HSE06 predicts that a neutral vacant O site (site 5 of 6) in O9 Pb3 Ti2 Zr1 in Pmm2 (30-atom cell) (remark: doubtful) has a calculated widest band gap in the vicinity of the Fermi level of 1.734 eV.
PBE+D3(BJ) gives a neutral vacant Sb site (next to 3 Se and 3 Te) in a sheet of Sb2 Se2 Te1 (under +1.5% of biaxial strain in its plane, 35-atom cell, from the pure elements) (remark: doubtful: it includes the strain energy of another functional's geometry) a ΔE_f of 2.3 eV.
LDA predicts that a (010)-oriented surface of Al2 Ga1 Sb3 in Imm2 (13.0 Å film) has a calculated minimum direct energy gap of 1.050 eV.
PBEsol predicts that a (010)-oriented surface of Mo1 W5 in Cmmm (6.7 Å film) has a specific surface energy of 3.6 J/m^2.
HSE06 gives a substitutional Bi impurity at the Mg site (next to 4 S) in ordered Cd0.5Mg0.5S0.75Se0.25 in Pmm2 (25% Bi) (remark: doubtful) a calculated widest band gap in the vicinity of the Fermi level of 0.506 eV and a net spin magnetic moment per cell of 0.998 μB.
r²SCAN predicts that a substitutional W impurity at the Mo site in Mo1 Re1 S2 Te2 in Imm2 (1 in 4) has an a-axis lattice constant of 7.043 Å, a cell length b of 7.348 Å, a c of 10.28 Å, an average of the 3 shortest interatomic distances from the doping site of 2.341 Å and a ΔV_atom/V_atom of -0.042 %.
HSE06@PBE gives Bi substituting for P in Ba3Zn3P2TeO14 in P321 (1 in 4) a calculated E_LUMO − E_HOMO of 2.994 eV.
PBEsol gives Ga1 In1 S3 in R3c an a-axis lattice constant of 6.362 Å, a c of 17.03 Å, a volumetric mass density of 4.685 g/cm3, an average nearest-neighbor distance of 2.432 Å and a shortest interatomic distance of 2.405 Å.
optB88-vdW gives the (001) surface of IrPd2NiGe2 in P-4m2 (19.1 Å film) a D(E) averaged from about 0.2 eV below to about 0.2 eV above E_F of 0.438 states/eV per atom.
PBEsol gives a (11-20)-oriented surface of ordered Sn0.2Ge0.8S0.2Te0.8 in R3m (8.4 Å film) an ionisation energy of 4.7 eV.
PBEsol predicts that a neutral vacant Ga site in a sheet of Ga1 Te1 (36-atom cell) (remark: doubtful) has an electron work function of 5.2 eV.
HSE06 gives a neutral Te-on-Se antisite in Cd3 Hg3 S1 Se2 Te3 in Cm (36-atom cell) a calculated widest band gap in the vicinity of the Fermi level of 0.279 eV and a calculated E_LUMO − E_HOMO of 0.279 eV.
PBE predicts that C3 Ge1 Pb2 Si2 in Fmm2 has a D(E) averaged from about 0.4 eV below to about 0.4 eV above E_F of 0.294 states/eV per atom.
PBEsol predicts that a (010)-oriented surface of ordered PtGe0.5Si0.5 in P21/m (5.5 Å film) has a D(E) averaged from about 0.2 eV below to about 0.2 eV above E_F of 0.448 states/eV per atom.
As measured, bulk ZnSe (zincblende, F-43m) has a band gap of 2.82 eV (0 K). HSE06@PBE predicts that a (110)-oriented surface of zincblende ZnSe (6.1 Å film) has a calculated minimum direct energy gap of 2.827 eV.
PBE+D3(BJ) gives a neutral vacant Si site (site 1 of 5) in C6 Si5 Sn1 in P3m1 (36-atom cell) (remark: doubtful: the moment doesn't fit the electron count, so bands are partly filled on this k-mesh) a net spin magnetic moment per cell of 1.648 μB and a largest on-site spin moment of 0.302 μB.